ordered Ga0.25Al0.75Sb (Pmm2) was studied in SCAN, where its density of states within about 0.2 eV of the Fermi level equals 0.560 states/eV per atom. Within PBEsol, SrVO2Se (P4/mmm) is found to have a density of states within about 0.2 eV of the Fermi level of 0.447 states/eV per atom. Ru4Pt intermetallic (P-3m1) ((0001) biaxial strain, ε = -2%) was studied in r2SCAN, where its density of states within about 0.2 eV of the Fermi level equals 0.842 states/eV per atom, its energy relative to the unstrained cell equals 23.11 meV/atom and its mean in-plane stress, positive in tension equals -14.16 GPa. TiPtAl2 intermetallic (Fm-3m) (under uniaxial strain of -0.5% in the [110] direction) was studied in AM05, where its density of states within about 0.2 eV of the Fermi level equals 0.845 states/eV per atom, its mean Fermi velocity equals 2.473 10⁵ m/s, its spin polarisation near the Fermi level equals 45.93 % and its largest spin moment on one atom equals 1.277 μB. Within r2SCAN, ordered Ba0.5Sr0.5ZrO3 (P4/mmm) (under 6 GPa) is found to have a volume of 14.1 Å³ per atom. Within PBEsol, LaSb2FeO6 (R3) is found to have a lattice constant a of 5.955 Å, a density of 6.080 g/cm³ and a mean distance to the nearest neighbour of 2.054 Å. Within PBEsol, the cesium potassium platinum fluoride CsKPtF6 (F-43m) (under uniaxial strain of +1% in the [111] direction) is found to have an energy relative to the unstrained cell of 0.001 meV/atom and a uniaxial stress, positive in tension of 0.178 GPa. Within PBEsol, the lead bismuth niobium oxide Pb2BiNbO6 (P4/mmm) is found to have a density of 9.005 g/cm³, a mean distance to the nearest neighbour of 2.224 Å, a lattice constant a of 4.217 Å, a lattice constant c of 8.422 Å and a mean distance from the Nb site to its 2 nearest neighbours of 1.917 Å.